oxidative addition reaction CuI + CH3CH2I → Cu(C2H5)I2 in the gas phase by r²SCAN-D4//ωB97X-D3(BJ) (remark: the same calculation in ωB97M-V missed its lab check on activation energies; backside and radical paths weren't searched) -> enthalpy of activation at 298 K (triplet pathway, from separated reactants) 110.4 kJ mol⁻¹
amorphous Si40O70 cell representing SiOₓ at x = 1.75, one HF molecule by transition-state theory on PBE0-D3(BJ) on r²SCAN+rVV10 geometries (remark: not checked against measurements; the glass is a bond-switching model; may hold only below about 10^3 Pa; uncertain by an order of magnitude or more; a real film may be far more permeable; in some cells one of the path's saddles is unconfirmed, so the barrier may be too low) -> log10 of the permeability coefficient in mol/(m·s·Pa) at infinite dilution and 25 °C, median over 5 simulation cells -19.5
fluorinated hexagonal La2O3(0001) model with F, restructured, after 3.3 O per nm² were each replaced by 2 F, 1.20 nm² cell by r²SCAN+rVV10 (remark: a rebuilt layer, which a real surface needn't reach; the slab may be too thin) -> average Bader charge of added F bonded to 4 La, at least one of which lies more than 0.6 Å above it -0.82 e, mean F–La bond distance for added F coordinated to 4 La and lying more than 0.6 Å below at least one of them 2.551 Å
hexagonal gallium nitride, Fe-F pair (Fe_Ga–F_i), net spin 3 μB at charge +1 and 4 μB at charge 0, in a metastable form at charge 0 by HISS (remark: the same atoms are lower as another defect; may be a broken-symmetry spin state; the pair isn't bound at some charges) -> mass-weighted displacement ΔQ between charge states +1 and 0 2.26 amu^½ Å, largest single-atom relaxation between charge states +1 and 0 0.31 Å
nickel disilicide [Fm-3m], Ni-site Ge (GeNi), rich limits set by the pure elements or spontaneous vacancies, ignoring other compounds by optB86b-vdW on r²SCAN geometries (remark: not checked against measurements) -> Ge impurity formation energy in the Ni-rich limit, referenced to bulk Ge 3.69 eV, Ge impurity formation energy in the Si-rich limit, referenced to bulk Ge 2.71 eV
Ir(acac)(CO)2 adsorbed on Ir(211) precovered with 2.2 B per nm², 1.82 nm² cell, acac: acetylacetonate by r²SCAN+rVV10//rev-vdW-DF2 (remark: the same calculation in rev-vdW-DF2 missed its lab check on clean surfaces) -> ΔE_ads (negative for stable adsorption) -4.02 eV
vertical heterostructure of one PtSe2 monolayer on one polar α-In2Se3-type In2Te3 monolayer, 2×2 on √3×√3 cells, rotated by 30°, the polar layer strained to fit, the polar layer's dipole towards PtSe2, which lies on its fourfold side by rev-vdW-DF2 with spin-orbit coupling (remark: not checked against measurements) -> computed bandgap energy 0.2 eV
SiH3CH3 adsorbed on a silicon-terminated CoSi2(111) slab precovered with 5.4 cobalt atoms per nm², 1.12 nm² cell by r²SCAN+rVV10//rev-vdW-DF2 (remark: the same calculation in rev-vdW-DF2 missed its lab check on clean surfaces; may include the slab's own magnetism; an adsorbed state may be short-lived; it may split as it lands; it binds differently on the clean surface) -> shift in adsorption energy vs. the clean surface (positive if weaker) -1.46 eV
uncoated wurtzite-phase ZnO (10-10), ordered monolayer of the carboxylic acid C12H25NO2 (R-COOH → RCOO* + H*, R = 11-aminoundecyl, H* on a surface anion), 4.47 molecules per nm², 3 per cell by rev-vdW-DF2 (remark: this kind of calculation missed its lab check) -> monolayer thickness (top atom of the uncoated surface to top atom of the molecules, excluding H) 14.6 Å
amorphous InGaZnO4 (cooled at 270 K/ps), O atom (neighbours Zn at 1.93 Å (which has 4 O), Zn at 1.94 Å (3 O), Zn at 1.98 Å (4 O), In at 2.34 Å (6 O)), defect-free, quenched sample 6, 1 eV broadening, energy scale calibrated to ZnO's measured peak by r²SCAN with a full core hole (remark: such values missed their lab check; a learned potential made the glass) -> O K-edge XANES peak energy (peak 5 of 5) 546.3 eV
amorphous SiO2 with 4.1 OH per nm², band of the O-H stretch of hydrogen-bonded OH bonded to Si (one mode per cell) at the reacting site after the step O-H* + (O)2MoCl3* → (O)3MoCl2* + HCl (earlier: MoCl5 binds at O-H and loses Cl as HCl, then the grafted group loses Cl as HCl to another O-H), 1.5 nm² cell by r²SCAN+rVV10 (remark: one small patch, and a learned potential made the glass; the product may have lower forms) -> mean internuclear distance r of the bonds taking part in the stretch 0.970 Å, interatomic force constant along the bond axis, from the Cartesian Hessian 45.3 eV/Å², hydrogen-bonded H···O separation 1.99 Å
niobium carbide [Fm-3m], vacancy-assisted Sb migration, on C's site, paired with a vacancy of C by optB86b-vdW on r²SCAN geometries (remark: not checked against measurements) -> vacancy–solute binding energy, positive for attraction -0.01 eV
a-InGaZnO (In:Ga:Zn = 4:2:3), Ga atom (bonded to 4 O; 3.04 Å from the defect) at an O vacancy with one H 2.2 Å away (charge -1; as H on metal; the missing O was bonded to 1 In, 1 Ga and 2 Zn; the metals nearest to the vacant site are Zn at 1.4 Å, Ga at 1.5 Å, Zn at 2.0 Å, In at 2.4 Å and Zn at 3.4 Å) by LAK on r²SCAN geometries (remark: such values missed their lab check; a learned potential made the glass; it may ionize in a larger cell; metals trap two of the electrons, and in HSE06 such forms are almost never as stable as charge +1) -> quadrupole interaction constant C_Q of the ⁷¹Ga nucleus -16.6 MHz
Sb_Zn-doped Zn2SnO4 (P4122) at 6.25% site fraction, 1.5×10²¹ Sb/cm³, periodic array of neutral dopants, site beside 4 O, at the undoped r2SCAN lattice, site symmetry 2, no spin-orbit coupling by LAK on r²SCAN geometries (remark: the same calculation in HSE06 missed its lab check) -> optical effective mass along the c axis (undoped host, rigid bands, same electron concentration) 0.460 m_e, optical mass tensor component normal to c for undoped host bands rigidly filled to the same electron density 0.470 m_e
bare Rh(111), C atom (in C4CrO4; bonded to O and Cr, and to 2 Rh of the surface) of reacted Cr(CO)6 (split into C4CrO4 (on Rh) and 2 × CO (on Rh)), coverage 1.01 per nm² by PBEsol ΔSCF on r²SCAN+rVV10 geometries (remark: its lab check passed, but had no case like this; other products may be lower) -> C 1s core-level binding energy relative to E_F (calibrated against one experimental peak) 285.31 eV
cubic yttrium oxide [Ia-3], Si-vacancy pair (SiY–VY), charge -1, spin 1/2, on the Y site with 6 O at a mean 2.28 Å and the Y site with 6 O at a mean 2.28 Å, about C1 symmetry, nucleus: O with 1 Si at 1.68 Å and 3 Y at 2.53 to 2.87 Å, 2.72 Å from the atom with the most spin by r²SCAN on HSE06 geometries (remark: this charge is never the stable one; in a test radical the isotropic part was over 25% off the all-electron value) -> ¹⁷O isotropic hyperfine coupling constant -15.1 MHz, uniaxial hyperfine constant b of the oxygen-17 nucleus (A∥ = a + 2b) -12.2 MHz